Task: estimate the rev-vdW-DF2 result for the band of the bend of OH bonded to Si (mixed with the Si-O stretch of OH bonded to Si; motion of the slab's own bonds; the lower in wavenumber of 2 such; one mode per cell) at the reacting site before the step O-SiMe3* + Al2Me6 → O-Al2Me5* + SiMe4 (earlier: SiMe3(NMe2) binds at O-H and loses NMe2 as HNMe2) on low-cristobalite SiO2(101) (single-silanol coverage: 4.9 nm⁻²) (supercell cross-section 1.6 nm²) (remark: not checked against measurements).
Answer: IR intensity per cell with the field normal to the surface 0.5 km/mol